Computed values

We ran rev-vdW-DF2 on CCH2CHC adsorbed on Ru(0001) and found that its nearest-neighbour C_ads–Ru_surf distance is 1.99 Å, its maximum C–C bond distance in the adsorbate is 1.53 Å and its maximum C–H bond distance in the adsorbate is 1.10 Å.